DFT results

When the gas-phase reaction e + RuFCl → RuCl + F⁺ + 2e is calculated with PBE0-D3(BJ)//ωB97X-D3(BJ) (remark: not checked against measurements), the thermochemical threshold energy at 0 K is 22.24 eV.

We ran rev-vdW-DF2//r2SCAN+rVV10 on pentakis(dimethylamido)tantalum adsorbed on a full inhibitor layer of aniline (bound by aniline → C6H6N* + ½ H2; 1.9 per nm²), less one molecule per cell, on Ru(0001) (clean surface) (1.57 nm² of surface per supercell) (remark: not checked against measurements) and found that its molecular adsorption energy (negative if bound) is -1.07 eV.

We ran LAK on the O vacancy in TiN(111)/m-HfO$_{2}$(001)/TiN(111) (N = 6.3×10¹³ cm⁻², 2.1 Å from the electrode's outermost plane at interface 1, site with 2 Hf and 1 Ti bonds) (remark: one site in one model; only its sign was checked against measurements) and found that its shift of the electron barrier (positive if the effective work function rises) is -0.04 eV.

We ran HSE06 on r2SCAN geometries on a Zn atom (with a share of the trapped electrons; neighbours O at 1.96 and 2.00 Å; nearest metal Ga at 2.49 Å; 1.65 Å from the defect) at an O vacancy (charge 0; the missing O was bonded to 2 Ga and 2 Zn; nearest metals Ga at 1.4 Å, Zn at 1.6 Å, Zn at 2.3 Å, Ga at 2.4 Å and Zn at 3.5 Å) in amorphous-phase InGaZnO$_{4}$ (remark: such values missed their lab check; a learned potential made the glass) and found that its quadrupole coupling C_Q of ⁶⁷Zn is 38.6 MHz and its field-gradient asymmetry η is 0.71.